Simulation summary

The (0001) surface of InHf3N2 (space group P63/mmc) was studied in the study of adsorption in HSE06+D4 (starting from r2SCAN's structures), where its adsorption energy of H by HSE06+D4 equals -1.585 eV.
Within the study of adsorption in HSE06+D4 (starting from r2SCAN's structures), the (110) face of zinc-blende aluminium arsenide is found to have an adsorption energy of H by HSE06+D4 of 0.69 eV.
Within the study of adsorption in HSE06+D4 (starting from r2SCAN+rVV10's structures), the (100) face of α-stannous sulfide is found to have an adsorption energy of H by HSE06+D4 of 1.44 eV.
Within the study of adsorption in HSE06+D4 (starting from r2SCAN's structures), the (0001) surface of Pd6S (space group P-31c) is found to have an adsorption energy of H by HSE06+D4 of -1.04 eV, an adsorption energy of S by HSE06+D4 of -1.90 eV and an adsorption energy of H less that of S by HSE06+D4 of 0.86 eV.
The (100) surface of LaYPd4 (space group F-43m) was studied in the study of adsorption in HSE06+D4 (starting from r2SCAN's structures), where its adsorption energy of H by HSE06+D4 equals -0.92 eV.
The (0001) face of tetradymite (Bi2Te2S) was studied in the study of adsorption in HSE06+D4 (starting from r2SCAN+rVV10's structures) (remark: at this coverage), where its adsorption energy of H by HSE06+D4 equals 1.41 eV.
The (010) face of La2Ir2Ga (space group Cmce, #64) was studied in the study of adsorption in HSE06+D4 (starting from r2SCAN's structures), where its adsorption energy of H by HSE06+D4 equals -0.52 eV, its adsorption energy of S by HSE06+D4 equals -2.944 eV and its adsorption energy of H less that of S by HSE06+D4 equals 2.42 eV.
Within the study of adsorption in HSE06+D4 (starting from r2SCAN's structures), the (01-12) face of BaCoO2 (space group P3_121, #152) is found to have an adsorption energy of H by HSE06+D4 of -0.23 eV.